Computed values

PBEsol ΔSCF on r2SCAN+rVV10 geometries run on hydroxylated (-111) surface of monoclinic ZrO2 with 4.5 bridging OH groups per nm², I atom (bonded to Si) of intact adsorbed SiH2I2, at a coverage of 0.75/nm² (remark: not checked against measurements; at best metastable, as a reacted form is lower; a bond of the surface opens) finished: I 3d5/2 BE shift (reference: I attached to Si in SiH2I2 vapor) = -3.28 eV
r2SCAN ΔSCF on r2SCAN+rVV10 geometries run on HfO2(-111) (monoclinic, hydroxylated, 2.3 terminal OH nm⁻² + 2.3 bridging OH nm⁻²), I atom (bonded to Ti, and to Hf of the surface; one of 3 alike) of intact adsorbed TiI4, at a coverage of 0.76/nm² (remark: not checked against measurements; a bond of the surface opens) finished: core-level I 3d5/2 binding-energy shift (relative to I bonded to Ti in gaseous titanium tetraiodide) = -1.60 eV, initial-state part of the I 3d5/2 shift (relative to I bonded to Ti in gaseous titanium tetraiodide) = -0.57 eV, final-state (screening) part of the I 3d5/2 shift (relative to I bonded to Ti in gaseous titanium tetraiodide) = -1.03 eV